When the conversion of adsorbed CH2CH(O)CCH and adsorbed oxygen into adsorbed CHCCH(CH)O and adsorbed OH on Rh(100) is calculated with RPBE//rev-vdW-DF2, the transition-state energy relative to the separately adsorbed reactants is 1.12 eV.
When the reaction Pt(MeCp)* + O* → Pt(cyclo[C(CH2)CHCHCHCH])* + OH* on Pt(111) is calculated with RPBE//rev-vdW-DF2 (remark: the barrier may be too low, as DFT didn't follow the whole path), the transition-state energy relative to the separately adsorbed reactants is 1.19 eV.
When the reaction CH2CHCH2* + O* → CH2CHCH* + OH* on Ir(100) is calculated with optB88-vdW//rev-vdW-DF2 (remark: the same calculation in rev-vdW-DF2 missed its lab check), the transition-state energy relative to the separately adsorbed reactants is 0.96 eV.
When the reaction NiCl2* + Al* → AlCl* + NiCl* on Al/Ni-terminated NiAl(110) precovered with 12.8 Al per nm² (surface cell area 0.94 nm²) is calculated with r2SCAN+rVV10//rev-vdW-DF2 (remark: the same calculation in rev-vdW-DF2 missed its lab check on clean surfaces' barriers; it may split as it lands; the surface itself rearranges; the barrier may be too low, as DFT didn't follow the whole path; a lower minimum lies just before the saddle; DFT didn't follow the whole path; the top lies below the separated reactants or products), the transition-state energy relative to the separately adsorbed reactants is -0.08 eV.
We ran rev-vdW-DF2 on adsorbed H2 reacting with adsorbed Cl to give adsorbed HCl plus adsorbed H on the Al/Ir-terminated (110) surface of IrAl precovered with 7.8 Cl per nm² (surface cell area 1.02 nm²) (remark: this method missed its lab check on clean surfaces' barriers; the layer rearranges into a higher form than its reference, and a lower one may exist) and found that its transition-state energy relative to the separately adsorbed reactants is 1.00 eV and its reverse activation energy relative to the separately adsorbed products is 1.53 eV.
We ran r2SCAN+rVV10//rev-vdW-DF2 on the reaction HfCp2* + H* → Hf(Cp)* + CpH* on Hf/N-terminated HfN(100) (remark: the same calculation in rev-vdW-DF2 missed its lab check; only an estimate, as no saddle converged) and found that its transition-state energy relative to the separately adsorbed reactants is 3.02 eV.
We ran RPBE//rev-vdW-DF2 on the conversion of adsorbed CH3C(O)2CHC(CH2)O and adsorbed oxygen into adsorbed CH3C(O)2CC(CH2)O and adsorbed OH on Mo(111) and found that its transition-state energy relative to the separately adsorbed reactants is 1.64 eV.
When the conversion of surface-bound Me-amd and NH3 into surface-bound HMe-amd and NH2 on cobalt (0001) (HMe-amd: N,N'-dimethylacetamidine, Me-amd: N,N'-dimethylacetamidinate) is calculated with rev-vdW-DF2 (remark: this method missed its lab check), the transition-state energy relative to the separately adsorbed reactants is 0.87 eV.
When the reaction Ru(dmbd)(CO)3* + O* → Ru(CH3C(CH2)C(CH2)CH2)(CO)3* + OH* on Ru(10-15) (dmbd: 2,3-dimethylbutadiene) is calculated with r2SCAN+rVV10//rev-vdW-DF2 (remark: the same calculation in rev-vdW-DF2 missed its lab check), the transition-state energy relative to the separately adsorbed reactants is 1.72 eV.
We ran RPBE//rev-vdW-DF2 on the elementary step ZrBr4(ads) + SiI3(ads) → ZrBr3(ads) + SiBrI3(ads) on Si-terminated ZrSi2(021) (c < a < b axis setting) (remark: only an estimate, as no saddle converged; the top lies below the separated reactants or products) and found that its transition-state energy relative to the separately adsorbed reactants is 0.39 eV.
We ran optB88-vdW//rev-vdW-DF2 on TiI4* + SiCl3* → TiI3* + SiCl3I* on Ti5Si3(0001) (Si/Ti termination) (remark: the same calculation in rev-vdW-DF2 missed its lab check; the program warned about an electronic state; the barrier may be too low, as DFT didn't follow the whole path) and found that its transition-state energy relative to the separately adsorbed reactants is 1.51 eV.
We ran optB88-vdW//rev-vdW-DF2 on the reaction Ta(Cp)* + H* → Ta* + CpH* on N-terminated ε-TaN(10-11) (remark: the same calculation in rev-vdW-DF2 missed its lab check; only an estimate, as no saddle converged) and found that its transition-state energy relative to the separately adsorbed reactants is 4.13 eV.